* Pd3Cu (0001) in P6_3/mmc, slab thickness = 8.9 Å: EAM (force field) specific surface energy 1.53 J/m²
* CoIn (10-10) in P6/mmm, slab thickness = 10.4 Å: DFT-r2SCAN specific surface energy 1.28 J/m²